DFT-r2SCAN predicts that RuCuAl₄ (C2/m) (-1.5% uniaxial strain parallel to [100]) has a longest Cu–X distance (X = first-shell neighbor) of 3.188 angstrom and an average transverse strain of 0.565 %.